Simulation summary

At the r2SCAN level, In1 N6 Sc5 [P4/mmm] shows an atomic volume of 11.7 Å3/atom.

At the PBEsol level, ordered Hf0.5Zr0.5N [R-3m] ((0001) in-plane biaxial strain of -1.5%) shows an atomic volume of 11.4 Å3/atom.

At the PBEsol level, Mg2CdZn3O6 [P3m1] shows an atomic volume of 12.5 Å3/atom.

At the PET-MAD-S 1.6 (machine-learned potential) level, ordered Ta0.5Nb0.5P [Imm2] ([010] axis strained uniaxially by +2.25%) shows an atomic volume of 16.0 Å3/atom.

According to MS2, Mg3 Sn1 [Pm-3m] has an atomic volume of 22.1 Å3/atom.

At the PET-OMAD-S (machine-learned potential) level, C1 N2 Nb1 W2 [P-6m2] ([0001] axis strained uniaxially by +2.4%) shows an atomic volume of 10.5 Å3/atom.

At the PBE level, Na4RhO4 [I4/m] shows an atomic volume of 13.9 Å3/atom.

At the PBE+U level, MgCdCr3O8 [P63mc] shows an atomic volume of 11.7 Å3/atom.